First-principles data

Compound & Theory & Remark & Reaction energy (each species adsorbed separately) [eV] \\
\hline
CH$_3$OH(a) → CH$_2$OH(a) + H(a) on NiSi(111)-Ni/Si & optB88-vdW//rev-vdW-DF2 & not checked against measurements & -0.43 \\